{"formula": "amorphous SiO2 surface bearing 4.1 OH groups per nm²", "case": "reaction Ru(tmm)(CO)3 → Ru(tmm)(CO)2* + CO (Ru(tmm)(CO)3 = tricarbonyl(trimethylenemethane)ruthenium) at a full inhibitor layer of butanoic acid (bound by nPrCOOH + OH* → C4H7O2* + H2O; 3.4 per nm²), 1.45 nm² cell, gas at 10 Pa", "xc": "transition-state theory on ωB97M-V//r²SCAN+rVV10", "remark": "not checked against measurements; one patch of a glass that a learned potential made; the separated products may be too high; the slab has a lower form; with estimated vibrations", "E_a for desorption of the gaseous product (Arrhenius, 250 °C) [eV]": 0.30, "250 °C desorption rate constant of the gaseous product, as log10(k/s⁻¹)": 12.2}